Simulation summary

compound & case & functional & remark & mean CN_eff(Y) & average bond length around yttrium [Å] & mean Y Bader charge [e] & minimum Y–Y separation [Å] & separation of the closest Y–V_O pair [Å] & mean change in the vectors of bonds distant from the dopant sites [Å] \\
\hline
freestanding (101)-oriented tetragonal ZrO$_2$ (P42/nmc) thin film with a thickness of 6 cation layers & indexed on a 3.6 × 3.6 × 5.2 Å cell, with 2 H2O taken up on each face, doped with 2 Y for Zr and 1 O vacancy per 45 Å² cell, dopants in the second cation layer & r2SCAN+rVV10 & not checked against measurements; includes a lasting rearrangement of the host & 7.6 & 2.339 & 2.26 & 3.57 & 4.05 & 0.02 \\
freestanding Hf$_{0.5}$Zr$_{0.5}$O$_2$ membrane with (111) faces and 6 cation layers, derived from the monoclinic P21/c polymorph & Hf and Zr in alternate planes, bare, 2 Y on Hf sites and 1 O vacancy per 49 Å² cell, dopants in the outermost cation layer & r2SCAN+rVV10 & not checked against measurements & 5.45 & 2.283 & 2.25 & 3.63 & 1.94 & 0.01 \\